compound, space group, method, mean distance from the Ni site to its 10 nearest neighbours [Å]
monoclinic Ni4GeSi3, Pm, DFT (PBE), 2.517
monoclinic NiPt3Ge2Si2, Pm, DFT (PBE), 2.649
monoclinic NiPdSi2, P21/m, DFT (PBEsol), 2.523
monoclinic Co2Ni2GeSi3, Pm, DFT (PBEsol), 2.507
monoclinic NiPtGeSi, Pm, DFT (PBE), 2.595